{"formula": "(10-1) CoB2S4O16 surface", "sg": "P21/c, monoclinic", "case": "top layer O (out of 3 O), then O, S, half a layer of O, O, S, BO, 2 O (out of 3 O) and Co", "xc": "r²SCAN+U", "surface energy σ [J/m²]": 0.46}
{"formula": "beta-Ga2O3", "sg": "C2/m", "case": "C on O's site next to interstitial H", "xc": "r2SCAN", "(3+/1+) level relative to the valence band maximum [eV]": 1.37, "(1+/1-) level relative to the valence band maximum [eV]": 1.68}
{"formula": "V10Si6C", "sg": "P-31m", "case": "(10-11) surface, ending in V over VSi", "xc": "r2SCAN", "vacuum work function [eV]": 3.86}
{"formula": "zincblende BN", "case": "Al interstitial migration, q = +1", "xc": "HSE06", "remark": "At the highest saddle the closed shell isn't the lowest electronic state; this method missed its lab check", "E_m (3D) [eV]": 4.18}
{"formula": "CdI2-type GeI2", "sg": "P-3m1", "case": "(10-10) surface, ending in I over Ge, from the bulk band edges", "xc": "r²SCAN+rVV10", "electron affinity (EA) [eV]": 3.75}
{"formula": "monoclinic HfO2", "sg": "P21/c, monoclinic", "case": "S at the O position adjacent to interstitial Li", "xc": "PBE0", "remark": "S_O–Li_i(+5) may not be converged; a level of S_O–Li_i may be missing", "(5+/3+) level relative to the valence band maximum [eV]": 1.70}
{"formula": "CrP2Se6", "sg": "R3, rhombohedral", "xc": "r²SCAN+rVV10", "exfoliation energy [meV Å⁻²]": 17.0, "E_exf [meV/atom]": 62, "monolayer DOS at E_F [per eV per atom]": 0.30, "single-layer band overlap [eV]": 0.22}
{"formula": "VO(S2O7)(SO4)", "sg": "P-1, triclinic", "case": "(010) face, top layer O, then 4 O", "xc": "r²SCAN+rVV10", "surface energy σ [J/m²]": 0.22}